Simulation summary

| Compound | System | Theory | Remark | Smallest pseudocubic lattice constant [Å] | Intermediate pseudo-cubic cell parameter [Å] | Longest cell edge in the pseudocubic setting [Å] |
|---|---|---|---|---|---|---|
| antipolar orthorhombic (Pbca) HfO2 with uncompensated vacancies on 3.12% of the O sites | clamped to the polar phase's (001) plane at -2% biaxial strain, in its own lowest orientation, Hf32O62 cell | DFT-r2SCAN | not checked against measurements | 4.927 | 5.140 | 5.232 |
| monoclinic (P21/c) Hf0.5Zr0.5O2 with Sc on 12.5% of the cation sites and Mo on 6.25% of the cation sites | stress-free, one quasi-random Hf13Zr13Sc4Mo2O64 cell | DFT-r2SCAN | not checked against measurements | 5.113 | 5.186 | 5.293 |
| non-polar orthorhombic (Pbcn) ZrO2 with Sc on 3.12% of the cation sites and Cl on 1.56% of the anion sites | stress-free, one quasi-random Zr31ScO63Cl cell | DFT-r2SCAN | not checked against measurements | 4.995 | 5.251 | 5.743 |
| antipolar orthorhombic (Pbca) ZrO₂ co-doped with 3.12 cat.% Sr and 3.12 cat.% Mo | relaxed lattice parameters and positions (zero stress), one Zr₃₀SrMoO₆₄ SQS, no configurational averaging | DFT (LDA) | not checked against measurements | 4.997 | 5.042 | 5.216 |